First-principles data

BaPbZr2O6 [P4/mmm, no. 123], under 6 GPa
functional: PBEsol
unit-cell parameter a: 4.122 angstrom
c-axis length: 8.238 angstrom
volumetric mass density: 7.392 g/cc
average distance from each atom to its closest neighbor: 2.226 angstrom
shortest bond length from O to its first coordination sphere: 2.039 angstrom
maximum distance from O to its first-shell neighbors: 2.080 angstrom

BaHfO2Cl2 [P4mm, no. 99]
functional: PBEsol
unit-cell parameter a: 3.754 angstrom
c-axis length: 7.972 angstrom
volumetric mass density: 6.190 g/cc
average distance from each atom to its closest neighbor: 2.477 angstrom

LiGaSSe [P3m1]
functional: PBE+D3(BJ)
unit-cell parameter a: 3.862 angstrom
c-axis length: 12.94 angstrom
volumetric mass density: 3.729 g/cc
average distance from each atom to its closest neighbor: 2.404 angstrom
shortest bond length from Ga to its first coordination sphere: 2.442 angstrom
maximum distance from Ga to its first-shell neighbors: 2.501 angstrom

Al4HfZrC5 [R3m, no. 160]
functional: PBE
unit-cell parameter a: 3.342 angstrom
c-axis length: 41.07 angstrom
volumetric mass density: 5.489 g/cc
average distance from each atom to its closest neighbor: 2.092 angstrom
shortest bond length from C to its first coordination sphere: 1.949 angstrom
maximum distance from C to its first-shell neighbors: 2.383 angstrom